Simulation summary

1. β-Si3N4(10-10) with 4.5 NH2 and 4.5 NH per nm², band of the rock of CH3 bonded to N (the highest in wavenumber of 3 such; 3 modes per cell) at the reacting site after the step N-H* + Hf(NMe2)4 → N-Hf(NMe2)3* + HNMe2, 1.3 nm² cell: PBEsol (remark: not checked against measurements; the product may have lower forms; rough, from few k-points) infrared band strength per cell, summed over the two in-plane axes 180 km/mol
2. O3 adsorbed on α-cristobalite SiO2(101) with 4.9 OCH3 per nm², coverage 0.61 per nm², reacted: split into CH2O (with CH2 from the surface, unbound) and O2 (unbound), 1 O-O bond opened: rev-vdW-DF2//r2SCAN+rVV10 (remark: not checked against measurements; other products may be lower) reactive adsorption energy relative to the gas-phase molecule (negative = exothermic) -3.03 eV
3. the gas-phase abstraction Cu(hfac)(vtms) + CH3 → Cu(Si(CH2)(CH3)2(CHCH2))(hfac) + CH4, hfac: hexafluoroacetylacetonate, vtms: vinyltrimethylsilane, SiC5H12: ωB97M-V//ωB97X-D3(BJ) (remark: this method missed its lab check on activation energies) doublet TS enthalpy relative to isolated reactants (T = 298 K) 42.8 kJ/mol
4. monoclinic HfO2, complex formed by a F atom occupying an O lattice site and an Y atom occupying a Hf lattice site, charge -1, spin 1/2, on the O site with 3 Hf at a mean 2.08 Å, about C1 symmetry, nucleus: Hf with 7 O at 2.07 to 2.25 Å, 3.19 Å from the atom with the most spin: r2SCAN on HSE06 geometries site spin magnetisation (Voronoi-cell integration) 0.159 electrons
5. gaseous Ga(OiPr)2, name: diisopropoxogallium: binary-encounter-Bethe (BEB) theory on G0W0 levels//ωB97X-D3(BJ) (remark: not checked against measurements) total ionisation cross section σ_ion for 8 eV electrons 0.00143 Å², total ionisation cross section σ_ion for 10 eV electrons 0.198 Å², total ionisation cross section σ_ion for 12 eV electrons 0.900 Å², total ionisation cross section σ_ion for 15 eV electrons 3.02 Å², total ionisation cross section σ_ion for 20 eV electrons 8.25 Å², total ionisation cross section σ_ion for 30 eV electrons 15.9 Å²
6. bare TiN(100) surface, reaction H2O → OH* + H* (dissociative adsorption), in-plane supercell area 1.16 nm²: RPBE//r2SCAN+rVV10 (remark: r2SCAN+rVV10 missed its lab check on barriers; its electronic state is in doubt) forward reaction barrier from the adsorbed state 0.47 eV, E_TS − E(separated reactants) 0.29 eV, reverse barrier 0.24 eV
7. Pca2_1 ZrO2 (101) slab in vacuum (7 cation layers), polar axis [001], no adsorbates: r2SCAN+rVV10 (remark: not checked against measurements; it may have no barrier to the lower form; only metastable; the k-mesh can miss a band edge) electron affinity (positive polarization face) 1.75 eV, theoretical electronic band gap (counting any surface states) 3.15 eV
8. Si2CN4 in Aea2, Li on C's site: r2SCAN (remark: a lower state may be missing; this charge state isn't settled) Li site-projected magnetic moment inside the PAW augmentation sphere, defect charge -2 0.00 μ_B
9. wurtzite GaN in P63mc, Al on Ga's site next to Ca on Ga's site, charge 0, spin 1/2, about C1 symmetry, nucleus: N with 3 Ga at 1.96 to 1.98 Å and 1 Ca at 2.26 Å, with the most spin: r2SCAN on HSE06 geometries (remark: in a test radical the isotropic part was over 25% off the all-electron value) a_iso(¹⁴N) 42.3 MHz, ¹⁴N anisotropic hyperfine constant b (A∥ = a + 2b) 30.1 MHz
10. amorphous In-Ga-Zn oxide (In:Ga:Zn = 3:2:1), O atom (neighbours Ga at 1.84 Å (which has 4 O), Zn at 1.91 Å (4 O), Zn at 1.92 Å (5 O)), defect-free, quenched sample 4, 1 eV broadening, energy scale calibrated to ZnO's measured peak: r2SCAN with a full core hole (remark: such values missed their lab check; a learned potential made the glass) E_onset (O K-edge, σ = 0.25 Mb) 532.19 eV, spectral centroid E_c of the oxygen K-edge absorption in the range 528 to 548 eV 538.63 eV, X-ray absorption peak energy E_p (O K edge, 1st of 3 peaks) 534.7 eV, E_peak (O K-edge XAS, 2nd of 3 peaks) 537.7 eV, position of the 3rd of 3 oxygen K-edge X-ray absorption peaks 542.7 eV
11. α-Al2O3 in R-3c, complex formed by a N atom occupying an O lattice site and a Cu interstitial defect, charge -1, spin 1/2, about C1 symmetry, nucleus: O with 4 Al at 1.85 to 2.08 Å, 2.08 Å from the atom with the most spin: r2SCAN on HSE06 geometries (remark: this charge is never the stable one; in a test radical the isotropic part was over 25% off the all-electron value) ¹⁷O Fermi contact term -173 MHz, A_dip(¹⁷O) (A∥ = A_iso + 2A_dip) -14.3 MHz
12. non-crystalline In–Ga–Zn oxide with [In]:[Ga]:[Zn] = 4:1:1, In atom (bonded to 6 O; 3.09 Å from the defect) at interstitial H (charge -1; as H on metal; nearest metals In at 1.8 Å, In at 3.1 Å, In at 3.4 Å, In at 3.5 Å and In at 3.5 Å): HSE06 on r2SCAN geometries (remark: such values missed their lab check, which had only other elements; a learned potential made the glass; usually not the lowest form at this charge) indium-115 quadrupolar coupling C_Q 271 MHz
13. (0001) face of 4H-SiC with one hydrogen atom bonded to every surface silicon atom, etch step (*C)3Si• + SF4(g) → (*C)3SiF + SF3(g) (the dangling bond taking F from SF4), A_cell = 0.98 nm²: transition-state theory on HSE06-D3(BJ)//r2SCAN+rVV10 (remark: this method missed its lab check on barriers; on the hexagonally stacked one of this polytype's two terraces; semilocal DFT tends to lower or remove radicals' barriers) log10 of the reaction rate per free site in s⁻¹ from the gas phase at 1 Torr and 25 °C -3.0, log10 of the reaction rate per free site in s⁻¹ from the gas phase at 1 Torr and 250 °C -0.6, log10 of the reaction rate per free site in s⁻¹ from the gas phase at 1 Torr and 600 °C 0.9, common logarithm of the rate coefficient in s⁻¹ for crossing the barrier from the adsorbed state at 25 °C 2.6, common logarithm of the rate coefficient in s⁻¹ for crossing the barrier from the adsorbed state at 250 °C 7.1, common logarithm of the rate coefficient in s⁻¹ for crossing the barrier from the adsorbed state at 600 °C 9.5
14. a-Hf0.5Zr0.5O2 on a-SiO2, O atom (bonded to 1 H at 0.97 Å and 3 Zr at 2.23 to 2.36 Å; bonded to the added H; 5.4 Å into the amorphous Hf0.5Zr0.5O2 from the interface) at interstitial H (charge +2; spin moment 1 μB; 5.0 Å into the amorphous Hf0.5Zr0.5O2 from the interface) in a stack: HSE06 ΔSCF (remark: atoms' shifts narrowly missed their lab check; one small model of the interface; the mean of any spin-split line) O 1s core-level shift with respect to the mean binding energy in the interior of a-Hf0.5Zr0.5O2 without the defect 2.14 eV
15. H2O on Cl-precovered Rh(211) (5.6 Cl/nm²), slab cell with a surface area of 1.07 nm²: r2SCAN+rVV10//rev-vdW-DF2 (remark: the same calculation in rev-vdW-DF2 missed its lab check on clean surfaces; the slab's lower magnetic state isn't used) E_ads (negative if bound) -0.92 eV, E_ads − E_ads(clean surface), positive if weaker -0.12 eV
16. ZnTe (F-43m) with Sb on 1.56% of the Te sites (2.8×10²⁰ cm⁻³), periodic array of neutral dopants, at the undoped r2SCAN+rVV10 lattice, no spin-orbit coupling: r2SCAN (remark: the same calculation in HSE06 missed its lab check) optical band gap widening 0.104 eV